- α-cristobalite SiO2(101) with a single-silanol density of 4.9 nm⁻², reaction O-Si(OEt)3* + H2 → O-SiH(OEt)2* + EtOH (co-reactant's ligand exchange; following O-H* + Si(OEt)4 → O-Si(OEt)3* + EtOH; the grafted Si is bonded to one O of the surface), lateral cell size 1.63 nm²: transition-state theory on HSE06-D3(BJ)//r²SCAN+rVV10 with a CCSD(T) cluster correction (remark: r2SCAN+rVV10 missed its lab check on barriers) decadic logarithm of the rate of passage over the barrier (s⁻¹ per empty site) starting from gas at 1 Torr and 100 °C -27.4, decadic logarithm of the rate of passage over the barrier (s⁻¹ per empty site) starting from gas at 1 Torr and 200 °C -20.8, decadic logarithm of the rate of passage over the barrier (s⁻¹ per empty site) starting from gas at 1 Torr and 300 °C -16.5, decadic logarithm of the rate of passage over the barrier (s⁻¹ per empty site) starting from gas at 1 Torr and 400 °C -13.4
- Ge(100)-(2×1), with one H on each dimer atom, etch step (*Ge)2(*GeH)Ge(OH) + H2O(g) → (*Ge)(*GeH)Ge(OH)2 + *GeH (H2O breaking the Ge-Ge back bond), 1.28 nm² cell: transition-state theory on rev-vdW-DF2//r²SCAN+rVV10 (remark: r2SCAN+rVV10 missed its lab check on barriers) log base 10 of the number of barrier crossings per second per open site from the gas at 25 °C and 1 Torr -16.6, log base 10 of the number of barrier crossings per second per open site from the gas at 250 °C and 1 Torr -8.8, log base 10 of the number of barrier crossings per second per open site from the gas at 600 °C and 1 Torr -4.6, log10 of the elementary-step rate constant in s⁻¹ from the adsorbed state at T = 25 °C -13.9, log10 of the elementary-step rate constant in s⁻¹ from the adsorbed state at T = 250 °C -3.3, log10 of the elementary-step rate constant in s⁻¹ from the adsorbed state at T = 600 °C 2.4
- Si0.5Ge0.5(100):OH,H with OH bonded to each dimer Si and H to each dimer Ge, on alternate sides of the row, reaction O-H* + Si2Cl6 → O-Si(SiCl3)Cl2* + HCl (first ligand exchange; SiCl3 = trichlorosilyl), lateral cell area of 1.22 nm²: transition-state theory on ωB97M-V//r²SCAN+rVV10 (remark: r2SCAN+rVV10 missed its lab check on barriers; one random arrangement of the alloy) decadic logarithm of the rate per available site in 1/s, from the gas phase over the barrier, at 1 Torr and 100 °C -0.5, decadic logarithm of the rate per available site in 1/s, from the gas phase over the barrier, at 1 Torr and 200 °C -0.6, decadic logarithm of the rate per available site in 1/s, from the gas phase over the barrier, at 1 Torr and 300 °C -0.7, decadic logarithm of the rate per available site in 1/s, from the gas phase over the barrier, at 1 Torr and 400 °C -0.7, log10 k_ads→TS (k in s⁻¹) at 100 °C 3.8, log10 k_ads→TS (k in s⁻¹) at 200 °C 5.5
- NH2/NH-terminated β-Si3N4(0001) (6.0 NH2/nm², 6.0 NH/nm²), etch step (*N)SiF3 + FNO(g) → *N(NO) + SiF4(g) (FNO breaking the last Si-N back bond; once the site has reacted with 2 HF), 1.50 nm² slab model: transition-state theory on HSE06-D3(BJ)//r²SCAN+rVV10 (remark: r2SCAN+rVV10 missed its lab check on barriers; a lower path may exist) log base 10 of the number of barrier crossings per second per open site from the gas at 25 °C and 1 Torr -4.3, log base 10 of the number of barrier crossings per second per open site from the gas at 250 °C and 1 Torr -2.2, log base 10 of the number of barrier crossings per second per open site from the gas at 600 °C and 1 Torr -1.0, log10 of the elementary-step rate constant in s⁻¹ from the adsorbed state at T = 25 °C 1.1, log10 of the elementary-step rate constant in s⁻¹ from the adsorbed state at T = 250 °C 5.6, log10 of the elementary-step rate constant in s⁻¹ from the adsorbed state at T = 600 °C 7.9
- otherwise clean (10-10)-oriented InN surface, reaction Ga(CH3)3(g) + NH2* → NH(Ga(CH3)2)* + CH4(g) (exchange with a surface group; the two bonds swap partners) at a surface In atom, with an H-terminated N neighbour, 1.61 nm² supercell: transition-state theory on RPBE//r²SCAN+rVV10 (remark: not checked against measurements; a barrierless path may exist; a higher saddle may lie on the way; a lower path may exist; the surface rearranged as it relaxed) decadic logarithm of the rate per available site in 1/s, from the gas phase over the barrier, at 1 Torr and 400 °C -9.4, decadic logarithm of the rate per available site in 1/s, from the gas phase over the barrier, at 1 Torr and 550 °C -7.6, decadic logarithm of the rate per available site in 1/s, from the gas phase over the barrier, at 1 Torr and 700 °C -6.3, log10 k_ads→TS (k in s⁻¹) at 400 °C 1.3, log10 k_ads→TS (k in s⁻¹) at 550 °C 3.6, log10 k_ads→TS (k in s⁻¹) at 700 °C 5.2
- (100) silicon with a 2×1 dimer reconstruction and every dimer atom singly H-terminated, etch step H2O2(g) → H2O (near the surface, with no covalent bond to it) + O (on the site's neighbour Si and a further Si), with the surface's Si-Si parted (the first reaction of H2O2 near the C-Si back bond of (*Si)2(*SiH)CH; C in place of the reacting Si atom), 1.18 nm² slab model: transition-state theory on rev-vdW-DF2//r²SCAN+rVV10 (remark: r2SCAN+rVV10 missed its lab check on barriers; another bond may react more easily) log base 10 of the number of barrier crossings per second per open site from the gas at 25 °C and 1 Torr 1.5, log base 10 of the number of barrier crossings per second per open site from the gas at 250 °C and 1 Torr 1.9, log base 10 of the number of barrier crossings per second per open site from the gas at 600 °C and 1 Torr 2.4, log10 of the elementary-step rate constant in s⁻¹ from the adsorbed state at T = 25 °C 5.8, log10 of the elementary-step rate constant in s⁻¹ from the adsorbed state at T = 250 °C 8.5, log10 of the elementary-step rate constant in s⁻¹ from the adsorbed state at T = 600 °C 9.9
- F-terminated α-Al2O3(0001) (10.2 F/nm²), ligand transfer F* + CCl4 → Cl* + CFCl3, which hands Cl to a top Al atom (originally bonded to 2 O and 2 F), A = 1.37 nm² per surface cell: transition-state theory on r²SCAN+rVV10 (remark: this method missed its lab check on barriers; the starting site has a lower form) log10 of the rate in s⁻¹ at which a free site reacts over the barrier with the gas at 1 Torr, 150 °C 1.5, log10 of the rate in s⁻¹ at which a free site reacts over the barrier with the gas at 1 Torr, 250 °C 1.5, log10 of the rate in s⁻¹ at which a free site reacts over the barrier with the gas at 1 Torr, 350 °C 1.5, log10 k_ads→TS (s⁻¹) at 150 °C, adsorbed state as reactant 7.9, log10 k_ads→TS (s⁻¹) at 250 °C, adsorbed state as reactant 8.7, log10 k_ads→TS (s⁻¹) at 350 °C, adsorbed state as reactant 9.2